{"formula": "ZnPb₃Se₄", "sg": "Pm-3m, #221", "xc": "HISS", "remark": "doubtful: the cell and its end members may not have kept one structure", "mixing energy relative to PbSe and ZnSe in the Fm-3m structure [meV/atom]": 126.5}